First-principles data

oxygen vacancy with added NH near the interface of amorphous HfO$_2$ on monolayer WS$_2$, 1.1 Å from interface 1 on the amorphous HfO$_2$ side by HISS (remark: one site in one model; a metastable level in HSE06; the passivant doesn't stay bonded at the defect; the same calculation in HSE06 missed its lab check) → energy separation from the monolayer WS$_2$ VBM up to the (+2/+1) transition level 1.40 eV